Calculated properties

[DD-PBE0 on HSE06 geometries] theta-alumina, (H_{i}–H_{i}) defect complex, charge -1, spin 1/2, about C1 symmetry, nucleus: H with 1 O at 1.50 Å, part of the defect and with the most spin (remark: this charge is never the stable one): ¹H isotropic hyperfine coupling constant = 863 MHz, axial component b of the ¹H hyperfine tensor (with A∥ = a + 2b) = 9.56 MHz, spin-up minus spin-down electron count in the atom's Voronoi cell = 0.523 electrons
[DD-PBE0 on HSE06 geometries] cubic Y2O3 (Ia-3), interstitial H next to interstitial H, charge -1, spin 1/2, about C3 symmetry, nucleus: H with 4 Y at 2.31 Å and 6 O at 2.54 to 2.59 Å, part of the defect, 4.17 Å from the atom with the most spin (remark: this charge is never the stable one): ¹H isotropic hyperfine coupling constant = 0.53 MHz, axial component b of the ¹H hyperfine tensor (with A∥ = a + 2b) = 0.86 MHz, spin-up minus spin-down electron count in the atom's Voronoi cell = 0.000 electrons
[HSE06] zinc-blende gallium phosphide, (V_{P}–H_{i}) defect complex, charge +1, spin 1/2, about Cs symmetry, nucleus: H with 1 Ga at 1.60 Å, part of the defect, 2.79 Å from the atom with the most spin (remark: this charge is never the stable one): ¹H isotropic hyperfine coupling constant = 37.1 MHz, axial component b of the ¹H hyperfine tensor (with A∥ = a + 2b) = 5.91 MHz, spin-up minus spin-down electron count in the atom's Voronoi cell = 0.113 electrons, Ns↑ − Ns↓ in the atom's PAW sphere = 0.010 electrons, l = 1 component of the spin population in the atom's PAW sphere = 0.002 electrons